Calculated properties

r²SCAN on HSE06 geometries predicts that the point defect Hf_Al in theta-alumina (charge 0, spin 1/2, on the Al site with 6 O at a mean 1.93 Å, about Cs symmetry, nucleus: O with 3 Al at 1.80 to 1.99 Å and 1 Hf at 2.25 Å, 2.25 Å from the atom with the most spin, mean of 2 alike) (remark: in a test radical the isotropic part was over 25% off the all-electron value) has an isotropic ¹⁷O hyperfine coupling a of -15.7 MHz and an axial ¹⁷O hyperfine coupling b (A∥ = a + 2b) of -1.41 MHz.